{"compound": "SmMn2Ge2", "space_group": "I4/mmm", "system": "double counting: fixed, kelvin: 600", "method": "PBEsol+DMFT at 600 K with a fixed double counting", "remark": "4f levels left out", "magnetic-ion contribution to the states at the poorer edge of the DMFT gap (0 if there is no gap or a wide band sets it) [%]": 0.00}